Simulation summary

DFT (r2SCAN) predicts that Si at the Σ13 (510)[001] symmetric tilt grain boundary in bcc W (substituting for W 1.3 Å from the boundary plane, one solute atom per 0.77 nm²) (remark: this method missed its lab check) has a segregation energy from substitutional solution in bulk tungsten (negative when the solute is bound) of -1.52 eV.